Relaxed structures from a DFT study of O on Se's site in free-standing monolayer 2H-WSe2

They can include metastable forms and reference structures, such as a clean host or a free molecule. Learned potentials proposed many of the starting structures, and made any amorphous part.

A slab (OSe71W36, charge -1, net moment 1 μB), relaxed in HSE06:
108
Lattice="19.7233 0 0 -9.8616 17.0809 0 0 0 19" pbc="T T F"
Se -0.002 1.897 7.705
Se 3.285 1.912 7.913
Se 16.438 1.912 7.91
Se -1.654 4.733 7.91
Se 1.655 4.736 7.913
Se -0.001 7.594 7.94
Se -8.233 16.128 7.911
Se -4.929 16.13 7.94
Se 4.926 16.129 7.939
Se 8.231 16.126 7.91
Se 6.571 1.902 7.957
Se 9.86 1.901 7.972
Se 13.151 1.901 7.957
Se 4.938 4.748 7.951
Se 8.22 4.745 7.974
Se 11.504 4.746 7.974
Se 14.786 4.747 7.955
Se -3.29 7.586 7.959
Se 3.289 7.587 7.957
Se 6.576 7.593 7.974
Se 9.861 7.591 7.978
Se 13.148 7.592 7.974
Se -4.934 10.436 7.971
Se -1.646 10.437 7.964
Se 1.644 10.438 7.964
Se 4.933 10.436 7.972
Se 8.218 10.436 7.974
Se 11.505 10.437 7.975
Se -6.58 13.285 7.959
Se -3.289 13.284 7.965
Se -0.002 13.284 7.964
Se 3.288 13.283 7.964
Se 6.579 13.285 7.957
Se 9.86 13.278 7.954
Se -1.644 16.132 7.964
Se 1.642 16.134 7.964
W -0.001 0.116 9.503
W -1.544 2.789 9.502
W 1.54 2.787 9.503
W 3.264 0.011 9.57
W 6.563 0.004 9.612
W 9.86 0 9.624
W 13.16 0.005 9.612
W 16.454 0.011 9.569
W 8.208 2.844 9.628
W 11.515 2.844 9.627
W 14.814 2.845 9.602
W 4.911 2.852 9.602
W -3.275 5.672 9.603
W -0.003 5.669 9.569
W 3.282 5.675 9.602
W 6.568 5.69 9.627
W 9.862 5.694 9.635
W 13.153 5.691 9.627
W -4.925 8.535 9.628
W -1.641 8.527 9.613
W 1.642 8.528 9.612
W 4.923 8.532 9.627
W 8.218 8.54 9.635
W 11.505 8.54 9.636
W -6.576 11.395 9.628
W -3.29 11.386 9.625
W -0.001 11.386 9.622
W 3.286 11.386 9.624
W 6.577 11.397 9.627
W 9.861 11.392 9.628
W -4.941 14.242 9.613
W -1.645 14.234 9.622
W 1.644 14.234 9.621
W 4.94 14.241 9.612
W -8.231 14.254 9.603
W 8.228 14.252 9.602
O -0.003 1.897 10.526
Se 3.191 1.908 11.215
Se 16.532 1.906 11.217
Se -1.602 4.654 11.219
Se 1.604 4.657 11.214
Se -8.276 16.213 11.218
Se 8.273 16.211 11.216
Se 6.543 1.898 11.273
Se 9.861 1.896 11.283
Se 13.179 1.897 11.273
Se 4.909 4.732 11.273
Se 8.211 4.74 11.289
Se 11.512 4.74 11.289
Se 14.813 4.73 11.27
Se -3.272 7.564 11.273
Se -0.001 7.55 11.255
Se 3.272 7.564 11.274
Se 6.567 7.588 11.288
Se 9.861 7.591 11.295
Se 13.157 7.587 11.289
Se -4.931 10.438 11.285
Se -1.642 10.426 11.276
Se 1.641 10.426 11.277
Se 4.929 10.438 11.282
Se 8.218 10.446 11.289
Se 11.506 10.447 11.289
Se -6.59 13.311 11.273
Se -3.297 13.292 11.277
Se -0.001 13.285 11.281
Se 3.296 13.292 11.276
Se 6.589 13.312 11.273
Se 9.859 13.31 11.27
Se -1.655 16.136 11.277
Se 1.654 16.136 11.276
Se -4.967 16.152 11.256
Se 4.963 16.151 11.255
